First-principles data

With r2SCAN+rVV10, we obtain for Sr2FeAs2 (Ibam) an atomic volume of 26.2 Å^3/atom. Calculations on RbSn2Ta3O10 (Amm2) with DFT-r2SCAN yield an atomic volume of 15.0 Å^3/atom. With DFT-r2SCAN, we obtain for TaRhSn (P63mc) an atomic volume of 18.4 Å^3/atom. Calculations on AcTeI (P4/nmm) with r2SCAN+rVV10 yield an atomic volume of 36.8 Å^3/atom. Calculations on LiNiRuO4 (Imma) with r2SCAN+U yield an atomic volume of 10.6 Å^3/atom. With DFT-r2SCAN, we obtain for Li3ZrZn4 (I-42d) an atomic volume of 15.0 Å^3/atom. With r2SCAN+rVV10, we obtain for Sr2BiH (P4/nmm) an atomic volume of 27.8 Å^3/atom. With DFT-r2SCAN, we obtain for Na2MgC4 (P42/nnm) an atomic volume of 19.1 Å^3/atom. Calculations on ordered Ga0.5Al0.5Cl3 (Cm) with r2SCAN+D4 yield an atomic volume of 28.9 Å^3/atom. With DFT-r2SCAN, we obtain for LuSBr (Pmmn) an atomic volume of 29.5 Å^3/atom. With r2SCAN+U, we obtain for CrTiSiO5 (C2) an atomic volume of 11.3 Å^3/atom. Calculations on Mn2Ir4ZnGa (P4/mmm) with DFT-r2SCAN yield an atomic volume of 13.7 Å^3/atom.